First-principles data

Q: What does DFT (LDA) give for an atomically thin sheet of Ti3Te2SSe3 (remark: doubtful)?
A: The vacuum work function is 5.23 eV.

Q: What does DFT (PBE) give for a (100) film of HfZrSi2 (about 11 Å thick (on the ordered crystal's own axes), with Ta for the outermost Zr)?
A: The vacuum work function is 4.13 eV.

Task: estimate the DFT (r2SCAN) result for a (11-20)-oriented NiCo2Si6 surface [P-3m1] (3.8 Å thick film).
Answer: vacuum work function 4.78 eV

Task: estimate the DFT (LDA) result for a (100)-oriented Co2HfSi2 surface [I4/mmm] (7.4 Å thick film).
Answer: vacuum work function 4.83 eV

Task: estimate the DFT (PBEsol) result for a (110)-oriented bcc K surface (18.7 Å thick film).
Answer: vacuum work function 2.41 eV
When it is measured, the work function is 2.39 eV (single crystal, (110) face).

Task: estimate the DFT (PBEsol) result for a (100)-oriented D022-TiGa3 surface (3.7 Å thick film).
Answer: vacuum work function 4.14 eV

Task: estimate the DFT (LDA) result for a (10-10)-oriented Hf3Sb2S3 surface [P-62m] (18.8 Å thick film).
Answer: vacuum work function 4.61 eV

Task: estimate the DFT (PBEsol) result for the (100) surface of Ag3Cd [Pnnm] (7.5 Å film).
Answer: vacuum work function 4.55 eV

Q: What does DFT (PBEsol) give for a (010)-oriented Ir2Se3 surface [Pbcn] (6.3 Å thick film)?
A: The vacuum work function is 5.12 eV.

Q: What does DFT (r2SCAN) give for a (110)-oriented HgLi3 surface [Fm-3m] (9.2 Å thick film)?
A: The vacuum work function is 3.27 eV.

Task: estimate the rev-vdW-DF2 result for a (100)-oriented PtCu2 surface [I4/mmm] (4.1 Å thick film) (remark: doubtful: the cell's symmetry or starting geometry may have kept it from a lower structure).
Answer: vacuum work function 5.22 eV

Q: What does r2SCAN+D3(BJ) give for a (001)-oriented PbGe5 surface [C2/m] (9.8 Å thick film)?
A: The vacuum work function is 4.71 eV.